DFT results

tantalum niobium oxide TaNbO₅ (space group Pnma, No. 62) by DD-r²SCANH with spin-orbit coupling -> E_g^dir − E_g (DD-r2SCANH) 0.00 eV
ordered MgGe₀.₅Si₀.₅N₂ (space group Pc, No. 7) by DFT-r2SCAN -> volume 11.2 A^3/atom
thallium manganese oxide Tl₃MnO₆ (space group R-3, No. 148) by DFT-r2SCAN -> largest atomic magnetic moment 3.44 μB, μ_0M_s 0.06 T, Fermi-level spin polarization magnitude 72 %, min(E_non-FM) − E_FM -52 meV per magnetic atom
Mn-Au-Sn compound MnAuSn (space group F-43m, No. 216), (331) face by DFT-r2SCAN -> specific surface energy 1.01 J m-2